DFT results

reaction TiF(OH)2(g) + e⁻ → TiF(OH)(g) + OH⁺(g) + 2e⁻
functional: B2GP-PLYP-D3(BJ)//ωB97X-D3(BJ)
remark: not checked against measurements
thermodynamic energy threshold E_thr at 0 K: 18.06 eV

gas-phase ion-pair formation e⁻ + SiH2F(NsBu2) → SiH2(NsBu2)⁺ + F⁻ + e⁻
functional: B2GP-PLYP-D3(BJ)//ωB97X-D3(BJ)
remark: not checked against measurements
thermodynamic energy threshold E_thr at 0 K: 9.13 eV

electron-impact ion-pair formation from gas-phase CF3CH2CHF2 yielding rearranged CHF2CH2⁺ and the CF3⁻ anion, parent molecule: 1,1,1,3,3-pentafluoropropane
functional: B2GP-PLYP-D3(BJ)//ωB97X-D3(BJ)
remark: not checked against measurements
thermodynamic energy threshold E_thr at 0 K: 10.06 eV

the gas-phase dissociative electron attachment e⁻ + RuI(CO)4 → Ru(CO)4⁻ + I
functional: PBE0-D3(BJ)//ωB97X-D3(BJ)
remark: not checked against measurements
thermodynamic energy threshold E_thr at 0 K: 0.08 eV

the gas-phase ion-pair formation e⁻ + SbH2(NCO) → SbH(NCO)⁺ + H⁻ + e⁻
functional: B2GP-PLYP-D3(BJ)//ωB97X-D3(BJ)
remark: not checked against measurements
thermodynamic energy threshold E_thr at 0 K: 10.33 eV

electron-induced dipolar dissociation of gaseous GeF4(NH3) into F⁻ and GeF3(NH3)⁺
functional: r2SCAN-D4//ωB97X-D3(BJ)
remark: not checked against measurements
thermodynamic energy threshold E_thr at 0 K: 9.04 eV

the gas-phase dissociative ionization e⁻ + Ru(CO) → Ru⁺ + CO + 2 e⁻
functional: r2SCAN-D4//ωB97X-D3(BJ)
remark: not checked against measurements; an atom's spin-orbit lowering may be too small
thermodynamic energy threshold E_thr at 0 K: 9.93 eV

gas-phase dissociative ionization e⁻ + GeMe3(acac) → GeMe2(acac)⁺ + CH3 + 2 e⁻, acac: acetylacetonato
functional: ωB97M-V//ωB97X-D3(BJ)
remark: not checked against measurements
thermodynamic energy threshold E_thr at 0 K: 7.59 eV